{"formula": "trigonal Al2AsSb", "sg": "P3m1", "case": "(10-10)-plane biaxial strain: -2.4%", "xc": "PET-MAD-S 1.6 (machine-learned potential)", "volume [Å³ per atom]": 25.4}
{"formula": "orthorhombic BaCuLaS2Se", "sg": "Cmcm", "xc": "HSE", "computed band gap [eV]": 2.17}
{"formula": "rhombohedral potassium yttrium niobium oxide (KY2NbO6)", "sg": "R3", "xc": "MACE-MPA-0 (machine-learned potential)", "bulk modulus [GPa]": 99}
{"formula": "tetragonal nickel zinc germanide (Ni2ZnGe)", "sg": "P4/mmm", "xc": "GGA-PBEsol", "elastic Debye temperature [K]": 317.2}